Simulation summary

## Ti2Ta2CuGe (F222)
r²SCAN results
density: 10.26 g/cm³
cohesive energy: 5.80 eV/atom
states at Fermi level: 0.987 per eV per atom

## Sr2LaN2 (P-3m1)
r²SCAN+rVV10 results
density: 4.59 g/cm³
energy above competing phases: 6 meV/atom
cohesive energy: 4.60 eV/atom
states at Fermi level: 0.17 per eV per atom

## TiF2 (P-3m1), nonmagnetic calculation
r²SCAN+rVV10 results
density: 4.23 g/cm³
cohesive energy: 5.21 eV/atom
states at Fermi level: 0.281 per eV per atom
experimental value: TiF2 (phase not stated): density = 3.79 g/cm³ (powder, 298 K)

## AgCu2VTe4 (P-42m)
r²SCAN+rVV10 results
density: 6.13 g/cm³
energy above competing phases: 29 meV/atom
cohesive energy: 3.54 eV/atom

## ScCuZn2 (Fm-3m)
r²SCAN results
density: 6.67 g/cm³
energy above competing phases: 59 meV/atom
cohesive energy: 2.99 eV/atom
states at Fermi level: 0.36 per eV per atom

## Hf3Cd2B4 (P-3m1)
r²SCAN+rVV10 results
density: 10.91 g/cm³
energy above competing phases: 12 meV/atom
cohesive energy: 6.07 eV/atom
states at Fermi level: 0.22 per eV per atom

## SrZnInP2 (R-3m)
r²SCAN results
density: 4.67 g/cm³
energy above competing phases: 2 meV/atom

## HoPd2Ge2 (I4/mmm)
r²SCAN results
density: 9.64 g/cm³
energy above competing phases: -5 meV/atom
states at Fermi level: 0.47 per eV per atom

## PdSbPo (P2_13)
r²SCAN+rVV10 results
density: 9.72 g/cm³
energy above competing phases: 7 meV/atom
cohesive energy: 3.53 eV/atom
states at Fermi level: 0.41 per eV per atom

## B2S3 (P-6c2)
r²SCAN+rVV10 results
density: 1.81 g/cm³
energy above competing phases: 31 meV/atom
cohesive energy: 4.81 eV/atom
experimental value: B2S3 (amorphous, vitreous): density = 1.55 g/cm³; B2S3 (phase not stated): cohesive energy = 4.4 eV per atom (heats of formation)

## Rb2NiS2 (Immm)
r²SCAN+rVV10 results
density: 4.01 g/cm³
energy above competing phases: 3 meV/atom
cohesive energy: 3.56 eV/atom

## RbHg2AsBr2 (P-4m2)
r²SCAN+rVV10 results
density: 6.04 g/cm³
energy above competing phases: 82 meV/atom
cohesive energy: 2.15 eV/atom

## ZrAuIn (F-43m)
r²SCAN results
density: 9.89 g/cm³
energy above competing phases: -76 meV/atom
cohesive energy: 4.45 eV/atom

## LaOI (P4/nmm)
rev-vdW-DF2 results
density: 5.96 g/cm³
energy above competing phases: -170 meV/atom

## MgTl2Bi (P4/mmm)
r²SCAN results
density: 9.29 g/cm³
energy above competing phases: 131 meV/atom
cohesive energy: 2.07 eV/atom
states at Fermi level: 0.33 per eV per atom

## hexagonal OsB
r²SCAN results
density: 16.18 g/cm³
cohesive energy: 7.42 eV/atom
states at Fermi level: 0.24 per eV per atom

## LuPt2Au (I4/mmm)
r²SCAN results
density: 18.10 g/cm³
cohesive energy: 5.73 eV/atom
states at Fermi level: 0.304 per eV per atom

## H2O (Ibam)
r²SCAN+rVV10 results
density: 1.31 g/cm³
cohesive energy: 3.49 eV/atom
experimental value: H2O (hexagonal, P63/mmc): cohesive energy = 3.3365 eV per atom (0 K); H2O (ice, P63/mmc): density = 917 kg/m³ (273 K)

## V5Te4 (C2/m)
r²SCAN results
density: 6.29 g/cm³
energy above competing phases: 27 meV/atom
cohesive energy: 4.14 eV/atom
states at Fermi level: 0.16 per eV per atom

## Y2PI2 (P-3m1)
rev-vdW-DF2 results
density: 5.11 g/cm³
states at Fermi level: 0.29 per eV per atom

## BaSnF5 (I4/mmm)
r²SCAN results
density: 4.36 g/cm³
energy above competing phases: 77 meV/atom
cohesive energy: 4.66 eV/atom

## Bi2Sb2Te3 (R-3m)
r²SCAN+rVV10 results
density: 7.37 g/cm³
cohesive energy: 2.78 eV/atom
states at Fermi level: 0.022 per eV per atom

## PtZn6Ge (Fm-3m)
GGA-PBEsol results
density: 9.58 g/cm³
states at Fermi level: 0.21 per eV per atom

## Nb2O5 (C2)
r²SCAN results
density: 4.58 g/cm³
energy above competing phases: 5 meV/atom
cohesive energy: 6.75 eV/atom
experimental value: Nb2O5 (phase not stated): density = 4.46 g/cm³, cohesive energy = 6.85 eV per atom (atomization enthalpy at 298 K, from measured heats, thermochemical cycle)

## LuOCl (R-3m)
rev-vdW-DF2 results
density: 6.83 g/cm³
energy above competing phases: -97 meV/atom

## Bi2SnTe4 (R-3m)
optB86b-vdW results
density: 7.38 g/cm³
energy above competing phases: -13 meV/atom
experimental value: density = 7.49 g/cm³ (trigonal, calculated from lattice parameters)

## Zr6PdSb2 (P-62m)
r²SCAN results
density: 7.53 g/cm³
energy above competing phases: -23 meV/atom
cohesive energy: 5.50 eV/atom
states at Fermi level: 0.67 per eV per atom

## CaTaO3(OH) (Pc)
r²SCAN results
density: 5.96 g/cm³
energy above competing phases: 7 meV/atom
cohesive energy: 6.22 eV/atom

## ScAl2B6 (P6/mmm)
GGA-PBEsol results
density: 3.42 g/cm³
states at Fermi level: 0.18 per eV per atom

## K2Na(SCN)3 (R3)
r²SCAN results
density: 1.71 g/cm³
energy above competing phases: 73 meV/atom
cohesive energy: 4.55 eV/atom

## Ni4AlB4 (Immm)
r²SCAN results
density: 6.54 g/cm³
energy above competing phases: 84 meV/atom
cohesive energy: 5.45 eV/atom
states at Fermi level: 0.24 per eV per atom

## ThCoH6 (R-3m)
r²SCAN results
density: 7.35 g/cm³
energy above competing phases: 73 meV/atom
cohesive energy: 3.42 eV/atom
states at Fermi level: 0.15 per eV per atom